Computed values

We ran ωB97M-V//ωB97X-D3(BJ) on the gas-phase dissociative ionization e⁻ + Te(vinyl) → Te + C2H3⁺ + 2 e⁻ (remark: not checked against measurements) and found that its 0 K thermochemical threshold energy is 11.11 eV.
When the ligand transfer F* + Hacac → acac* + HF, which hands acac to a top La atom (originally bonded to 9 F) on LaF3(0001) (lateral cell area of 1.33 nm²) is calculated with transition-state theory on HSE06-D3(BJ)//r2SCAN+rVV10 (remark: r2SCAN+rVV10 missed its lab check on barriers; a higher saddle may lie on the way; a lower path may exist; other bonds change too; the products lie above the transition state), the common logarithm of the reaction frequency per free site in s⁻¹ at 250 °C, gas supplied at 1 Torr is 3.1, the common logarithm of the reaction frequency per free site in s⁻¹ at 350 °C, gas supplied at 1 Torr is 2.7, the log10 of the kinetic constant in s⁻¹ for the adsorbed molecule passing over the barrier at 150 °C is 3.0, the log10 of the kinetic constant in s⁻¹ for the adsorbed molecule passing over the barrier at 250 °C is 5.1 and the log10 of the kinetic constant in s⁻¹ for the adsorbed molecule passing over the barrier at 350 °C is 6.5.
We ran PBEsol ΔSCF on r2SCAN+rVV10 geometries on an N atom (in N2, which has no bond to the surface; bonded to N; one of 2 alike) of reacted N2O (split into N2 (with no bond to the surface) and O (on Ge)) on adsorbate-free Ge(100) with buckled Ge-Ge dimers in a p(2×2) arrangement (adsorption density 0.78 nm⁻²) (remark: other products may be lower; less sure, as electrons probably drifted into a level that the hole pulls down; a charge-transfer final state, so the main line may lie higher) and found that its N 1s binding energy (referenced to the vacuum level of the adsorbate-free surface, calibrated to one measured line) is 405.38 eV.
We ran r2SCAN+rVV10 on the α-PbO2 phase of TiO2 with 1 La substituting for Ti and 1 F for O per 8-formula-unit cell (most stable configuration found, fully relaxed cell) (remark: this method missed its lab check; the rutile cell is partly reconstructed; the α-PbO2-type cell is partly reconstructed; these methods wrongly put other TiO2 phases below rutile; the α-PbO2-type cell's phonons weren't tested) and found that its energy relative to rutile is -48.6 meV per formula unit.
When the bimolecular gas-phase abstraction step SiH3 + YCl3 → SiH3Cl + YCl2 is calculated with PBE0-D3(BJ) on a saddle from the learned potential OrbMol-v2 (remark: not checked against measurements; DFT didn't confirm this saddle), the electronic energy of the doublet transition state relative to the separated reactants is -9.5 kJ/mol.
When a pair of neutral Li and Au atoms in vacuum (vs. E_cm, classical scattering on the repulsive part of V(r), lowest state found) is calculated with scalar-relativistic LDA (remark: not checked against measurements), the σ_m at 100 eV is 2.17 Å², the σ_m at 300 eV is 1.19 Å², the σ_m at 1000 eV is 0.542 Å² and the σ_m at 3000 eV is 0.230 Å².
When the etch step CHF3(g) → CF2 (near the surface, with no covalent bond to it) + F (on 1 Al) + H (on 1 O) (CHF3 breaking its C-F bond) on pristine α-Al2O3(0001) (lateral cell area of 1.37 nm²) is calculated with transition-state theory on rev-vdW-DF2//r2SCAN+rVV10 (remark: not checked against measurements), the common logarithm of the reaction frequency per free site in s⁻¹ at 250 °C, gas supplied at 1 Torr is 3.5, the common logarithm of the reaction frequency per free site in s⁻¹ at 600 °C, gas supplied at 1 Torr is 3.0, the log10 of the kinetic constant in s⁻¹ for the adsorbed molecule passing over the barrier at 25 °C is 5.6, the log10 of the kinetic constant in s⁻¹ for the adsorbed molecule passing over the barrier at 250 °C is 8.6 and the log10 of the kinetic constant in s⁻¹ for the adsorbed molecule passing over the barrier at 600 °C is 10.3.
When the gas-phase protolysis Al(CH3CH(CH3)O)(CH3)2 + HCOOH → Al(CH3CH(CH3)O)(HCOO)(CH3) + CH4 is calculated with PW6B95-D3(BJ)//ωB97X-D3(BJ) (remark: the same calculation in ωB97M-V missed its lab check on activation energies), the enthalpy of the singlet transition state relative to the separated reactants at 298 K is -65.0 kJ/mol.
We ran PBEsol ΔSCF on r2SCAN+rVV10 geometries on a surface Zn atom (bonded to 4 O; 1.5 Å below the adsorbate-free surface's top heavy atom) beside the adsorbed product of the step O-H* + O-Mg(C5H5)* → (O)2Mg* + CpH (earlier: MgCp2 binds at O-H and loses Cp as CpH) on a-InGaZnO4 functionalized with OH at 6.9 groups/nm² (adsorption density 0.86 nm⁻²) (remark: its lab check passed, but had no case like this; one small patch, and a learned potential made the glass; the surface is metastable, as it has a lower form; the product may have lower forms) and found that its Zn 2p3/2 BE shift from the substrate signal is 0.13 eV.
We ran PBEsol (partly with r2SCAN force constants) + T-matrix and Boltzmann transport on W incorporated on the Si sublattice in 4H-silicon carbide (4H, Si(k) site, neutral charge state, 2 unpaired electrons, defect concentration 1×10²⁰ cm⁻³) (remark: the same calculation in r2SCAN missed its lab check; leaves out scattering by the defect's spin or reorientation; from a small supercell, whose images affect the defect strongly) and found that its defect contribution to the mean phonon scattering rate at 2 THz is 14 ns⁻¹, its defect contribution to the mean phonon scattering rate at 3 THz is 240 ns⁻¹, its defect contribution to the mean phonon scattering rate at 4 THz is 210 ns⁻¹, its defect contribution to the mean phonon scattering rate at 6 THz is 60 ns⁻¹, its defect contribution to the mean phonon scattering rate at 8 THz is 82 ns⁻¹ and its defect contribution to the mean phonon scattering rate at 12 THz is 85 ns⁻¹.
When an O atom (of a hydroxyl; neighbours Zn at 2.07 Å (which has 4 O), In at 2.16 Å (5 O), In at 2.20 Å (6 O); H at 0.966 Å; 0.97 Å from the defect) at interstitial H (charge +1; as a hydroxyl; nearest metals Zn at 2.5 Å, Zn at 2.6 Å, In at 2.6 Å, In at 2.6 Å and Zn at 2.8 Å) in amorphous InZnO_x (In/Zn = 1/2) is calculated with HSE06 on r2SCAN geometries (remark: such values missed their lab check; a learned potential made the glass), the ¹⁷O C_Q is -6.75 MHz and the η_Q is 0.29.
When a surface Al atom (bonded to 6 Ru and 3 Al, and to O of the adsorbate; 0.1 Å above the adsorbate-free surface's top heavy atom) beside intact adsorbed COS on clean (110) surface of RuAl (adsorption density 1.00 nm⁻²) is calculated with r2SCAN ΔSCF on r2SCAN+rVV10 geometries (remark: its lab check passed, but had no case like this; its calibration, in a metal, may not carry over; at best metastable, as a reacted form is lower), the Fermi-referenced Al 2p3/2 XPS binding energy calibrated to a single measured peak is 72.42 eV.